When Sr2Rh3AgSn4 (space group P-4m2) is calculated with DFT-r2SCAN, the computed band gap is 0.00 eV.
When Re2O4Cl5 (space group #1) is calculated with r2SCAN+rVV10, the effective mass m_n* for electrons 14° away from [101] is 7.5 m₀ and the effective mass m_n* for electrons 22° away from [1−1−1] is 17 m₀.
When La9Al3N2 (space group #164) is calculated with DFT-r2SCAN, the number of interstitial electrons per formula unit is 0.15.
We ran DFT-r2SCAN on NaTlF4 (space group #152) and found that its linear pressure coefficient of E_g is 21.3 meV/GPa, its computed volume deformation potential of the band gap a_V is -1.41 eV, its computed change in the smallest direct energy gap per unit volumetric strain is -1.53 eV and its modulus of hydrostatic compression is 66.2 GPa.